With r²SCAN+rVV10, we obtain for strontium gold antimonide (Sr2Au2Sb) [C2/m, no. 12] a states at the Fermi level per eV per atom of its element (Sr 4d) of 0.31, a states at the Fermi level per eV per atom of its element (Au 5d) of 0.057, a states at the Fermi level per eV per atom of its element (Sb 5s) of 0.017 and a states at the Fermi level per eV per atom of its element (Sb 5p) of 0.50.

Calculations on intermetallic LiIrSn4 [I4/mcm, no. 140] with r2SCAN meta-GGA yield a states at the Fermi level per eV per atom of its element (Ir 5d) of 0.37, a states at the Fermi level per eV per atom of its element (Sn 5s) of 0.076 and a states at the Fermi level per eV per atom of its element (Sn 5p) of 0.12.

Calculations on HfZr2Ni2Pd2As4 [Pm] with r2SCAN meta-GGA yield a states at the Fermi level per eV per atom of its element (Hf 5d) of 0.20, a states at the Fermi level per eV per atom of its element (Zr 4d) of 0.21, a states at the Fermi level per eV per atom of its element (Ni 3d) of 0.17, a states at the Fermi level per eV per atom of its element (Pd 4d) of 0.062, a states at the Fermi level per eV per atom of its element (As 4s) of 0.005 and a states at the Fermi level per eV per atom of its element (As 4p) of 0.064.

With r2SCAN meta-GGA, we obtain for Al2 C1 O1 Sc6 [Fm-3m, no. 225] a states at the Fermi level per eV per atom of its element (Sc 3d) of 0.76, a states at the Fermi level per eV per atom of its element (Al 3p) of 0.012, a states at the Fermi level per eV per atom of its element (C 2p) of 0.023 and a states at the Fermi level per eV per atom of its element (O 2p) of 0.018.

Calculations on yttrium cobalt telluride (Y12Co6Te) [Im-3, no. 204] with r2SCAN meta-GGA yield a states at the Fermi level per eV per atom of its element (Y 4d) of 0.54, a states at the Fermi level per eV per atom of its element (Co 3d) of 0.43, a states at the Fermi level per eV per atom of its element (Te 5s) of 0.028 and a states at the Fermi level per eV per atom of its element (Te 5p) of 0.13.

Calculations on intermetallic Sr2ScPt4Al3 [P-4m2, no. 115] with r2SCAN meta-GGA yield a states at the Fermi level per eV per atom of its element (Sr 4d) of 0.41, a states at the Fermi level per eV per atom of its element (Sc 3d) of 0.69, a states at the Fermi level per eV per atom of its element (Pt 5d) of 0.26 and a states at the Fermi level per eV per atom of its element (Al 3p) of 0.50.

With r2SCAN meta-GGA, we obtain for intermetallic Zr4MoNi [F-43m, no. 216] a states at the Fermi level per eV per atom of its element (Zr 4d) of 0.72, a states at the Fermi level per eV per atom of its element (Mo 4d) of 0.83 and a states at the Fermi level per eV per atom of its element (Ni 3d) of 0.23.

Calculations on CuZn4 [Cm] with r2SCAN meta-GGA yield a states at the Fermi level per eV per atom of its element (Cu 3d) of 0.060 and a states at the Fermi level per eV per atom of its element (Zn 3d) of 0.005.